HSE06 on r2SCAN geometries predicts that an O atom (bonded to 3 In at 2.05 to 2.08 Å) in amorphous mixed oxide of indium, gallium and zinc in the atomic proportions 2:1:3 (pristine structure from quench run 5) (remark: such values missed their lab check; a learned potential made the glass) has a ¹⁷O quadrupole coupling constant (C_Q) of 6.04 MHz.
PBEsol ΔSCF on HSE06 geometries predicts that an Al atom (bonded to 3 O at 1.83 to 1.84 Å and 1 Al at 2.74 Å; 1.6 Å from the defect's centre; 4.3 Å into the amorphous Al2O3 from the interface at the Si face (0001) of 4H-SiC) at an O vacancy (charge 0; 2.9 Å into the amorphous Al2O3 from the interface at the Si face (0001) of 4H-SiC) in a stack of Al2O3 on 4H-SiC(0001) (remark: atoms' shifts narrowly missed their lab check; one small model of the interface; the frozen core made Al's shifts 12% off in test molecules) has a ΔBE(Al 2p) vs. the interior mean of defect-free amorphous Al$_2$O$_3$ of -0.98 eV, an aluminum 2p chemical shift excluding final-state screening, referred to the average photoemission line inside the amorphous Al$_2$O$_3$ film without the defect of -0.34 eV and a final-state contribution to the Al 2p core-level shift relative to the mean line inside defect-free amorphous Al$_2$O$_3$ of -0.64 eV.
a mean-field microkinetic model on RPBE//rev-vdW-DF2 (worse than guessing on published processes) gives thermal ALD of CuAl on Al/Cu-terminated η2-CuAl(001) (axes b < c < a) from Cu(dmap)2, then Al(C2H5)3 (doses: 10 Pa for 2 s then 100 Pa for 10 s, with 5 s purges, dmap: 1-dimethylamino-2-propoxide) (remark: this model missed its lab check; growth from the precursor alone may be false; the precursor already loosens a ligand as it lands; the model has no sink for the precursor's carbon, so any that stays limits growth; saturation is unsure, as dense layers rebuild the surface; no growth of CuAl; that may be false, as this functional puts deposition too far uphill) a net Al growth per cycle at 100 °C of 0.00 atoms/nm² and a net Cu growth per cycle at 100 °C of 0.00 atoms/nm².
r²SCAN gives cleavage through a sheet of C on Si sites in the (001) plane of MoSi2 (space group I4/mmm) (C11b structure, 2.44 C per nm² or 1 per 4 primitive cells of the plane, neutral cell, cut between atomic planes 1.33 Å apart, with Si outermost on both sides) a traction at a rigid opening displacement of 2.2 Å of 4.03 GPa.